Calculated properties

Formula; Symmetry; System; Method; Electronic density of states near the Fermi level (within about 0.4 eV) [states/eV per atom]
Hf6FeGe2; P31m, trigonal; -; PBEsol; 0.951
Sr2InSn; P2_1/m, monoclinic; Hf_Sr (next to 4 In and 3 Sn), 1 in 16; PBEsol; 0.555
BaIrSnGe; P4/nmm; -; HSE06; 0.325
ZrPd3Ge2; Pmc2_1, orthorhombic; -; rMS-RPBEl; 0.551